Task: estimate the LDA result for trigonal ditungsten carbide (W2C) (P-31m, trigonal) (+1% (11-20) biaxial strain).
Answer: density of electronic states g(E) within roughly 0.2 eV on either side of the Fermi level 0.595 states/eV per atom

Q: What does r²SCAN give for trigonal Pb7Bi2 (P-31m, trigonal) (-2.4% (0001) biaxial strain) (remark: doubtful: the k-mesh, or the interpolation on it, may be too coarse)?
A: The density of electronic states g(E) within roughly 0.2 eV on either side of the Fermi level is 0.630 states/eV per atom, the elastic strain energy is 8.665 meV per atom and the average in-plane stress (σxx + σyy)/2 (tensile > 0) is -1.726 GPa.